When adsorbed H atom on I-precovered Ir(111), I precoverage 4.8 × 10¹⁴ cm⁻² (1.03 nm² cell) is calculated with rev-vdW-DF2, the d_min(H–Ir), adsorbate H to surface Ir is 1.60 Å.